{"compound": "amorphous indium gallium zinc oxide with an atomic ratio of In:Ga:Zn = 1:1:4", "system": "Zn atom (bonded to 4 O at 1.94 to 1.99 Å) (the higher in coupling of 2 such), quenched structure 3, no defects", "method": "r2SCAN", "remark": "such values missed their lab check; a learned potential made the glass", "⁶⁷Zn quadrupolar coupling constant C_Q [MHz]": 15.5, "η (EFG)": 0.42}